We ran r2SCAN meta-GGA on a B_N center in rhombohedral ZnLa3N [#167] (1 in every 6 substituted) (remark: doubtful) and found that its substitution energy is 4.14 eV.
We ran WC on a Hg_In center in orthorhombic BiInMg2 [#59] (1 in every 8 substituted) (remark: doubtful: it includes the strain energy of another functional's geometry) and found that its substitution energy is -0.36 eV.
We ran r2SCAN meta-GGA on Ca substituting for W in triclinic CuWO4 [P-1] (1 in 4) (remark: not the ground state) and found that its substitution energy is 5.27 eV.
When a Mg_Hf center (15-fold site) in orthorhombic AlHf3N [#63] (1 in every 18 substituted) is calculated with PET-OMat-S (machine-learned potential), the substitution energy is 1.55 eV.
We ran SevenNet-0+D3(BJ) (machine-learned potential) on F substituting for O (site 1 of 4) in CdSn3O4 [P21/m] (1 in 16) (remark: doubtful: it relaxed to a cell whose proportions differ from the given one's by over 8%) and found that its substitution energy is -1.43 eV.
When a W_Mo center (site 3 of 4) in triclinic Mo4TaSe10 [#1] (1 in every 8 substituted) is calculated with DFT (PBEsol) (remark: doubtful: it includes the strain energy of another functional's geometry), the substitution energy is 0.30 eV.
When Fe substituting for Si (9-fold site) in Pt2Si [P31m] (1 in 9) is calculated with DFT (PBEsol), the substitution energy is 2.43 eV.
We ran HSE06 hybrid DFT on a Tl_Ge center in cubic FeRuTiGe [#216] (1 in every 8 substituted) (remark: doubtful: it includes the strain energy of another functional's geometry) and found that its substitution energy is 3.50 eV.
We ran r2SCAN meta-GGA on Be substituting for Al in Al [I4/mmm] (1 in 36) and found that its substitution energy is 0.65 eV.
When a Ga_Si center in orthorhombic Rh2Si [#62] (1 in every 8 substituted) is calculated with HSE06 hybrid DFT, the substitution energy is 0.90 eV.
When a Ti_Cr center in hexagonal CrTaB4 [#191] (1 in every 4 substituted) is calculated with PET-OMat-S (machine-learned potential), the substitution energy is -2.15 eV.
When Pt substituting for Fe in FeAl6 [Cmcm] (1 in 4) is calculated with HSE06 hybrid DFT, the substitution energy is -2.20 eV.
We ran r2SCAN meta-GGA on a Ge_Ga center (site 1 of 2) in monoclinic AlGaInP3 [#6] (1 in every 4 substituted) and found that its substitution energy is 1.75 eV.
We ran DFT (PBEsol) on a Fe_Zn center (site 1 of 4) in monoclinic Zn4Cd3O7 [#8] (1 in every 12 substituted) and found that its substitution energy is 0.98 eV.
When Si substituting for N (site 5 of 8) in InAl7N8 [Pm] (1 in 16) is calculated with PBEsol+D3(BJ) (remark: doubtful: it includes the strain energy of another functional's geometry), the substitution energy is 8.75 eV.
We ran HSE06 hybrid DFT on Br substituting for O (site 1 of 3) in Ag2BiO3 [Pnn2] (1 in 12) (remark: doubtful: it includes the strain energy of another functional's geometry) and found that its substitution energy is 0.14 eV.